Calculated properties

The initial uptake of trimethylgallium with no inhibitor on bare TiN(100) surface versus an amorphous SiO2 surface with 4.1 OH per nm² (10 Pa precursor partial pressure) was studied in transition-state theory on r2SCAN+rVV10 (no better than guessing on published processes) (remark: this method missed its lab check on sticking probabilities; first steps on ideal surfaces, not a film's selectivity; one patch of a glass that a learned potential made; the limits are for a further step that takes 1 s or no time; the slab has a lower form; this approach missed its lab check on selectivity; uptake on TiN(100) may be too high), where its lower limit of log10 of the uptake rate on TiN(100) over that on SiO2 (150 °C) equals -7.8, its lower limit of log10 of the uptake rate on TiN(100) over that on SiO2 (250 °C) equals -7.2, its lower limit of log10 of the uptake rate on TiN(100) over that on SiO2 (350 °C) equals -6.2, its upper limit of log10 of the uptake rate on TiN(100) over that on SiO2 (150 °C) equals 0.4, its upper limit of log10 of the uptake rate on TiN(100) over that on SiO2 (250 °C) equals -2.6 and its upper limit of log10 of the uptake rate on TiN(100) over that on SiO2 (350 °C) equals -2.3.